Calculated properties

SnGe3Si3C (Pm, No. 6)
functional: SG4
remark: doubtful: it includes the strain energy of another functional's geometry
excess enthalpy over a mechanical mixture of R3m Ge4Si3C and R3m Sn4Si3C: -20.47 meV/atom